Simulation summary

* orthorhombic WUB4 in Cmmm, No. 65, +1% (001) biaxial strain: BLYP (remark: doubtful) largest atomic spin magnetic moment 0.846 μ_B
* Ti2Fe2RhPdAl2 in P-4m2: v2-sregTM largest atomic spin magnetic moment 0.715 μ_B
* CsTmO2 in R-3m, on the lattice of RbTmO2: PBEsol+U+SOC largest atomic spin magnetic moment 1.783 μ_B, maximum absolute m_orb over all atomic sites 3.116 μ_B
* CoNb2O6 in P42/mnm: HSE12 largest atomic spin magnetic moment 2.731 μ_B
* rhombohedral VCr2CdO6 in R3, No. 146, ordered R3 structure with 12% unlike-atom pairs: r²SCAN+rVV10 largest atomic spin magnetic moment 2.584 μ_B
* Pt2VS6 in C2/m: HSE06 largest atomic spin magnetic moment 1.106 μ_B
* monoclinic OsRb4O4 in C2/m, No. 12: HSE06 largest atomic spin magnetic moment 1.384 μ_B
* Rb4MoS4 in P-43m, +3.6% shear strain between [110] and [001]: rSCAN largest atomic spin magnetic moment 1.180 μ_B